With PET-MAD-S 1.6 (machine-learned potential), we obtain for ZnS (space group P63mc) (at 12 GPa, started as wurtzite) an enthalpy relative to the R3m phase of 3.23 meV/atom. With PBEsol, we obtain for tetragonal Hf1 O3 Sr1 (space group No. 99) (10 GPa) an enthalpy relative to the R3m phase of -0.010 meV/atom. With GFN1-xTB (tight binding), we obtain for hexagonal S2 W1 (space group No. 194) (3 GPa) an enthalpy relative to the R3m phase of 3.67 meV/atom.